Computed values

Q: What does r2SCAN meta-GGA give for a cadmium-for-tin substitution (site 1 of 3) in Ba$_2$Pt$_3$AgSn$_4$ intermetallic (P-4m2) (sublattice concentration 1/16)?
A: The density of states within about 0.4 eV of the Fermi energy is 0.489 states/eV per atom.

Task: estimate the HSE06 hybrid DFT result for a gold-for-copper substitution (5-fold site) in Sr$_2$MgCu$_3$As$_4$ (strontium magnesium copper arsenide) (C222) (sublattice concentration 1/9).
Answer: density of states within about 0.4 eV of the Fermi energy 0.101 states/eV per atom

Task: estimate the r2SCAN meta-GGA result for Mn$_2$Ni$_3$ intermetallic (C2/m) (remark: doubtful: the cells may be in different spin or electronic states, so their differences needn't come from the stated change).
Answer: density of states within about 0.4 eV of the Fermi energy 1.151 states/eV per atom and electron spin polarization in an energy window around E$_F$ -18.50 %

Task: estimate the r2SCAN meta-GGA result for neutral hydrogen at an interstitial site in edgarite (FeNb$_3$S$_6$) (40-site supercell) (remark: doubtful: the cells may be in different spin or electronic states, so their differences needn't come from the stated change).
Answer: density of states within about 0.4 eV of the Fermi energy 0.357 states/eV per atom, electron spin polarization in an energy window around E$_F$ 6.27 %, net spin magnetisation per cell 14.51 μ_B and largest single-site spin moment (m$_{max}$) 3.160 μ_B

Q: What does r2SCAN meta-GGA give for Ni substituting for Co in V6MnCo (P4/mmm) (1 in 4)?
A: The density of states within about 0.4 eV of the Fermi energy is 0.860 states/eV per atom.

Q: What does HSE06 hybrid DFT give for a niobium-for-aluminum substitution in L12 Al$_3$Ti (Pm-3m) (sublattice concentration 1/24)?
A: The density of states within about 0.4 eV of the Fermi energy is 0.391 states/eV per atom.

Task: estimate the vdW-DF result for Ca$_2$LaCu$_4$Ga$_2$ intermetallic (C2/m).
Answer: density of states within about 0.4 eV of the Fermi energy 0.594 states/eV per atom

Q: What does rev-vdW-DF2 give for SnGe$_2$ (tin germanide) (I-4m2)?
A: The density of states within about 0.4 eV of the Fermi energy is 0.077 states/eV per atom.

Q: What does DFT (PBEsol) give for Ca$_2$Ta$_{25}$C$_{27}$ (calcium tantalum carbide) (I4/mmm) (middle dopant pair)?
A: The density of states within about 0.4 eV of the Fermi energy is 0.297 states/eV per atom.

Q: What does DFT-LDA give for a neutral copper-on-germanium antisite defect (site 3 of 3) in Ca$_2$AuCu$_3$Ge$_4$ (calcium gold copper germanide) (P-4m2) (30-site supercell)?
A: The density of states within about 0.4 eV of the Fermi energy is 0.406 states/eV per atom.

Q: What does DFT (PBEsol) give for Nb substituting for Zr in Zr2Si (I4/mcm) (1 in 16)?
A: The density of states within about 0.4 eV of the Fermi energy is 0.565 states/eV per atom.

Q: What does AM05 give for a neutral Mg-on-Y antisite in Mg3Y3IrCuZn (P3) (27-atom cell)?
A: The density of states within about 0.4 eV of the Fermi energy is 0.724 states/eV per atom.